Simulation summary

## TaNbC<sub>2</sub> (R-3m)
r²SCAN+rVV10 results
density: 11.11 g cm⁻³
formation energy with respect to competing phases: 18 meV atom⁻¹
atomization energy per atom: 8.33 eV/atom
electronic density of states at the Fermi level N(E<sub>F</sub>): 0.33 per eV per atom

## Mg<sub>3</sub>NiGa<sub>3</sub> (C2/m)
r²SCAN results
density: 4.55 g cm⁻³
formation energy with respect to competing phases: 33 meV atom⁻¹
atomization energy per atom: 2.84 eV/atom
electronic density of states at the Fermi level N(E<sub>F</sub>): 0.33 per eV per atom